When a surface Si atom (bonded to Si and Ge, and to O of the adsorbate; 0.7 Å below the adsorbate-free surface's top heavy atom) beside reacted N2O (split into N2 (with no bond to the surface) and O (on Si)) on clean Si0.5Ge0.5(100)-p(2×2) with buckled dimers (adsorption density 0.82 nm⁻²) is calculated with HSE06 ΔSCF on r2SCAN+rVV10 geometries (remark: one random arrangement of the alloy; other products may be lower; less sure, as electrons probably drifted into a level that the hole pulls down), the binding energy Eb of the silicon 2p3/2 level with respect to the vacuum level of the surface without adsorbates (calibrated to one measured line) is 105.46 eV and the Si 2p3/2 BE shift from the substrate signal is 1.24 eV.